1. Ir [Fm-3m], free-standing 2.32 nm thick (110) film, 17 atomic layers: r2SCAN meta-GGA geometry-optimised interlayer separation (layers 1 and 2 from the top) 1.172 Å, geometry-optimised interlayer separation (layers 2 and 3 from the top) 1.435 Å, geometry-optimised interlayer separation (layers 3 and 4 from the top) 1.357 Å
2. free-standing defect-free H-phase WSe2 monolayer with one Cu adatom, at 4% biaxial tensile strain, at its landing site: r2SCAN+rVV10 (remark: the spin state depends on the k-mesh) site-projected moment of Cu (Hirshfeld scheme) 0.01 μB, net spin magnetization 1 μB
3. Nb2GaC MAX phase [P6_3/mmc, no. 194], r²SCAN geometry: r2SCAN + Boltzmann transport with a constant mean free path (remark: not checked against measurements) three-axis-averaged transverse orbital Δρ/ρ(0) at Bℓ = 100 T nm (ℓ the mean free path) 1.0 %, three-axis-averaged transverse orbital Δρ/ρ(0) at Bℓ = 1000 T nm (ℓ the mean free path) 26 %, longitudinal orbital MR ratio [ρ(B) − ρ(0)]/ρ(0) at Bℓ = 100 T nm, three-axis mean 0.53 %, longitudinal orbital MR ratio [ρ(B) − ρ(0)]/ρ(0) at Bℓ = 1000 T nm, three-axis mean 12 %
4. H-terminated Ge(100)-(2×1) (one H per dimer atom), etch step (*Ge)2(*GeH)GeH + HCl(g) → (*Ge)2GeHCl + *GeH2 (HCl breaking the Ge-Ge dimer bond), lateral cell size: 1.28 nm²: transition-state theory on RPBE//r2SCAN+rVV10 (remark: r2SCAN+rVV10 missed its lab check on barriers; a lower path may exist) log₁₀[r(1 Torr, 25 °C)/s⁻¹] for reaction from the gas phase (r per free site) -23.1, log₁₀[r(1 Torr, 250 °C)/s⁻¹] for reaction from the gas phase (r per free site) -11.8, log₁₀[r(1 Torr, 600 °C)/s⁻¹] for reaction from the gas phase (r per free site) -5.6
5. low-density amorphous InGaZnO4 (4.75 g/cm³), Zn atom (bonded to 4 O; 3.45 Å from the defect) at interstitial H (charge -1; as a hydroxyl; nearest metals Ga at 2.4 Å, In at 2.5 Å, In at 2.6 Å, In at 2.8 Å and Ga at 3.0 Å): HSE06 on r2SCAN geometries (remark: such values missed their lab check; a learned potential made the glass; it may ionize in a larger cell; metals trap two of the electrons, and in HSE06 such forms are almost never as stable as charge +1) nuclear quadrupole coupling constant C_Q of ⁶⁷Zn 20.1 MHz
6. (0001) surface of β-Si3N4 terminated by F (6.0 nm⁻²) and NH (6.0 nm⁻²), etch step (*N)2(*NH)SiF + HF(g) + NH3(g) → (*N)2SiF2···*NH2 + NH3(g) (HF adding across the Si-N back bond (to *NH), with NH3 as the proton's relay), lateral cell size: 1.50 nm²: RPBE//r2SCAN+rVV10 (remark: not checked against measurements) E_coads (both molecules before reaction, negative when bound) -0.55 eV, reaction energy ΔEr (free reactants → free products) 0.78 eV, energy of the adsorbed products relative to the separated reactants 0.68 eV, desorption energy E_des of the volatile product 0.10 eV
7. amorphous In-Ga-Zn oxide (In:Ga:Zn = 2:1:1), O atom (neighbours Ga at 1.89 Å (which has 4 O), Ga at 1.91 Å (4 O), In at 2.17 Å (5 O); 3.03 Å from the defect) at an O vacancy (charge +1; the missing O was bonded to 3 In; nearest metals In at 1.8 Å, In at 2.1 Å, In at 2.3 Å, In at 3.1 Å and Ga at 3.3 Å): r2SCAN meta-GGA (remark: a learned potential made the glass; it may ionize in a larger cell; this form is never the stable one in HSE06) site-projected s spin magnetisation (PAW sphere) 0.010 electrons, on-site p spin magnetisation within the PAW radius 0.045 electrons
8. He + Tl system (two neutral atoms in free space), lowest-energy electronic state found: scalar-relativistic r2SCAN splitting between the two lowest-energy electron configurations found (R = 2.6 Å) 0.47 eV, splitting between the two lowest-energy electron configurations found (R = 2.8 Å) 0.32 eV
9. reactant complex of the gas-phase abstraction Ru(EtCp)(dmpd) + H → Ru(CH3C(CH2)CHC(CH2)CH2)(EtCp) + H2, doublet; dmpd: 2,4-dimethylpentadienyl: ωB97X-D3(BJ) r(C–H) of the scissile bond 1.10 Å, MBO of the C–H bond that breaks in the reaction 0.95, interatomic distance for the H-H bond made in the reaction 2.39 Å, H–H Mayer bond order (bond formed in the reaction) 0.00
10. hcp Ru [P6_3/mmc, no. 194], diffusion of Ru-site Co via Ru vacancies, path: the lowest for long-range travel: RPBE (remark: a rival form or path lies close; the same calculation in PBEsol missed its lab check) migration volume (positive if pressure raises the barrier) 2.0 Å³, biaxial strain sensitivity of the activation energy for migration, (001) plane, tension positive -68 meV/%, minimum strain derivative of the migration barrier over orientations, uniaxial stress along [100] (tensile strain positive) -47 meV/%, maximum strain derivative of the migration barrier over orientations, uniaxial stress along [100] (tensile strain positive) 14 meV/%
11. gaseous SiMe(OMe)3, name: trimethoxy(methyl)silane: ωB97X-D3(BJ) largest O–Si–O bond angle 111 °
12. ZrCp(NMe2)3 adsorbed on hydroxylated wurtzite ZnO(10-10), with 3.0 terminal OH, 3.0 bridging OH and 3.0 H2O per nm², coverage 0.75 per nm², reacted: ZrC11H24N3 (with H from the surface, on O): HSE06-D3//r2SCAN+rVV10 (remark: not checked against measurements; other products may be lower) reactive chemisorption energy, gas-phase reference (negative = exothermic) -1.59 eV
13. a-In-Zn-O (cation ratio In:Zn = 1:3), O atom (bonded to 2 In and 2 Zn; 3.65 Å from the defect) at interstitial H (charge -1; as a hydroxyl; nearest metals Zn at 2.6 Å, In at 2.7 Å, In at 2.8 Å, Zn at 2.9 Å and Zn at 2.9 Å): LAK on r2SCAN geometries (remark: such values missed their lab check; a learned potential made the glass; it may ionize in a larger cell; metals trap two of the electrons, and in HSE06 such forms are almost never as stable as charge +1) oxygen-17 quadrupolar coupling C_Q 3.68 MHz
14. O_Te + V_Te (same atomic plane) in a free-standing 2H-MoTe2 ML: r2SCAN+rVV10 with spin–orbit coupling (remark: such values missed their lab check) (+/0) level relative to the valence band maximum -0.36 eV, (+/0) level's depth below the conduction band minimum 1.40 eV, vacuum-referenced (+1/0) charge transition level -5.31 eV, (0/−) level relative to the valence band maximum 0.78 eV, (0/−) level's depth below the conduction band minimum 0.25 eV, vacuum-referenced (0/-1) charge transition level -4.16 eV
15. diamond cubic Si, Au–Al defect pair (Au(Si)–Al(Si)), charge +1, spin 1/2, about Cs symmetry, nucleus: Si with 3 Si at 2.33 to 2.37 Å and 1 Au at 2.45 Å, 4.12 Å from the atom with the most spin, mean of 2 alike: HSE06 hybrid DFT spin-up minus spin-down electron count in the atom's Voronoi cell 0.075 electrons, l = 0 projected spin population in the atom's PAW sphere 0.002 electrons, spin-up minus spin-down p occupation in the atom's PAW sphere 0.026 electrons, d-projected spin magnetization within the atom's PAW sphere 0.003 electrons
16. Si-doped t-HfO2 (P42/nmc, 3.12% Si on cation sites), cell and ions relaxed to zero stress, single Hf31SiO64 SQS cell: DFT-LDA (remark: the same calculation in r2SCAN+rVV10 missed its lab check; the cell is held, and may deform if free; functionals disagree widely) mean static relative permittivity at constant strain 44.1, smallest principal value of εr^S (static) 20.5, intermediate principal static dielectric constant at constant strain 55.4, ε_max^S (static, largest principal value) 56.4
17. gas-phase dissociative ionization e⁻ + Mo(O)EtCl → Mo(O)Et⁺ (rearranged) + Cl + 2 e⁻: r2SCAN-D4//ωB97X-D3(BJ) (remark: not checked against measurements; a ground state's spin is unsure) 0 K thermochemical threshold energy 11.90 eV
18. Chevrel phase CdMo6Se8, r²SCAN geometry: PBEsol + Boltzmann transport with a constant mean free path (remark: the same calculation in r2SCAN missed its lab check) ordinary Hall coefficient R0 at 295 K in a weak field parallel to a (negative for electron-like carriers) 6.44 ×10⁻¹⁰ m³/C, RH (ordinary, B → 0, B ∥ c, T = 295 K, negative if electron-like) 4.90 ×10⁻¹⁰ m³/C, direction-averaged ordinary low-field Hall coefficient RH at 295 K (negative for electrons) 5.93 ×10⁻¹⁰ m³/C
19. gas-phase dissociative electron attachment e⁻ + Ir(MeCp)(C4H6) → Ir(MeCp)⁻ + 1,3-C4H6, ligand: butadiene: PBE0-D3(BJ)//ωB97X-D3(BJ) (remark: not checked against measurements) 0 K thermochemical threshold energy 3.76 eV
20. Cu [Fm-3m, no. 225], interstitial boron atom paired with a substitutional phosphorus atom on the copper site, 108-site supercell, pair distance 1.86 Å, no shared host neighbors, B coordinated to 5 Cu: PBEsol on rescaled r2SCAN geometries (remark: not checked against measurements; the lone B has another site of nearly the same energy) binding energy of the complex (positive if association is favoured) 0.403 eV
21. clean Si0.75Ge0.25(001)-2×1, band of the twist of SiH2 bonded to two Si (mixed with the wag of SiH2 bonded to two Si; one mode per cell) at the reacting site after the step Si2H6(g) → Si2H5* + H* (at the two atoms of one dimer (bare Si and bare Si)), slab model with a cell area of 2.4 nm²: r2SCAN+rVV10 (remark: the product may have lower forms) band composition (share of the assigned motion) 41 %
22. WC [P-6m2, no. 187], Ni diffusion by exchange with a vacancy, W-site substitutional–vacancy pair, vacancy also on the W site: PBEsol on r2SCAN geometries (remark: the same calculation in r2SCAN missed its lab check) activation energy of diffusion at a fixed vacancy concentration 3.02 eV
23. gaseous SiHFI, name: fluoroiodosilyl radical: binary-encounter-Bethe (BEB) theory on Hartree-Fock orbitals with an ωB97M-V threshold (remark: not checked against measurements) peak total electron-impact ionisation cross-section 9.12 Å², electron energy at the ionization cross section maximum 63 eV
24. single substitutional B impurity in the surface plane of Ta(110), structural relaxation displaces boron from the site: RPBE on rescaled rev-vdW-DF2 geometries (remark: the same calculation in rev-vdW-DF2 missed its lab check on pure metals) E_subst for B replacing Ta, with μ(B) = E(BH3, gas) − (3/2)E(H2, gas) and μ(Ta) = E(solid Ta) per atom -0.28 eV, solute segregation energy (zero at the corresponding site 4.6 Å deep, negative where this site is more stable) -1.22 eV
25. a-In-Ga-O (cation ratio In:Ga = 3:1), O atom (neighbours Ga at 1.89 Å (which has 4 O), In at 2.12 Å (5 O), In at 2.35 Å (7 O), In at 2.48 Å (6 O); 2.51 Å from the defect) at interstitial H (charge -1; as H on metal; nearest metals In at 1.8 Å, In at 1.9 Å, Ga at 2.8 Å, Ga at 3.2 Å and In at 3.5 Å): r2SCAN meta-GGA (remark: such values missed their lab check; a learned potential made the glass; usually not the lowest form at this charge) oxygen-17 quadrupolar coupling C_Q 2.94 MHz, η (EFG) 0.54
26. γ-InSe [R3m, no. 160], O interstitial, atoms exchanged with reservoirs of the pure elements: rev-vdW-DF2 with HSE06 band edges (remark: a lower state may be missing; not checked against measurements) E_form (EF at midgap) -1.68 eV, stable charge state q at midgap EF 0.00 e
27. GaN (wurtzite), In content 41.7% of cation sites, zero stress, single Ga28In20N48 SQS, homogeneous polarization switching via the nonpolar h-BN-like phase: r2SCAN+rVV10 V/N_cation at the transition state 25.31 Å³, lattice parameter ratio c/a of the transition-state structure 1.390, computed bandgap (at the transition state) 1.03 eV
28. W in place of one Nb atom 4.6 Å below the Nb(110) surface: rev-vdW-DF2 perpendicular height of tungsten measured from the outermost atoms of the clean surface -4.60 Å, off-centre displacement of the tungsten atom 0.02 Å, nearest-neighbor W–Nb distance 2.80 Å, QTAIM charge of W -0.79 e, greatest distance moved by a host atom 0.06 Å
29. gaseous Al(N(CH3)2)2Br, 10 Pa in 100 Pa N2: unimolecular rate theory on CCSD(T)//PBE0-D3(BJ) (remark: the same calculation in ωB97M-V missed its lab check on main-group rates) log10(total rate constant/s⁻¹) for single-step unimolecular thermal decomposition at 100 °C -11.7, log10(total rate constant/s⁻¹) for single-step unimolecular thermal decomposition at 200 °C -6.3, log10(total rate constant/s⁻¹) for single-step unimolecular thermal decomposition at 300 °C -2.8, log10(total rate constant/s⁻¹) for single-step unimolecular thermal decomposition at 400 °C -0.4, temperature at which the overall one-step unimolecular dissociation rate reaches 0.01 s⁻¹ 330 °C
30. vacant O site near the boundary between non-crystalline Al2O3 and non-crystalline InGaZnO4, site with 3 Ga and 1 Zn neighbors in amorphous InGaZnO4, 3.9 Å away from interface 2: HSE06 hybrid DFT (remark: one site in one model; one charge is only metastable; the glass itself may hold the carrier; not converged with the cell's size; an unsure charge correction; a lower structure may be missing; this method missed its lab check) +2/0 CTL referenced to the VBM of amorphous InGaZnO4 3.25 eV, CTL (+2/0) depth below the a-InGaZnO4 CBM -0.63 eV, +2/0 CTL referenced to the VBM of amorphous Al2O3 3.16 eV, CTL (+2/0) depth below the a-Al2O3 CBM 2.28 eV
31. Ca + Sb system (two neutral atoms in free space), lowest unrestricted SCF solution located: scalar-relativistic r2SCAN net unpaired electron count at an internuclear distance of 2.2 Å 1, net unpaired electron count at an internuclear distance of 2.4 Å 1, net unpaired electron count at an internuclear distance of 2.6 Å 1
32. the gas-phase dissociative ionization e⁻ + Ge(CH2SiMe3)Cl3 → GeCl3 + CH2SiMe3⁺ (rearranged) + 2 e⁻: r2SCAN-D4//ωB97X-D3(BJ) (remark: not checked against measurements) 0 K thermochemical threshold energy 9.68 eV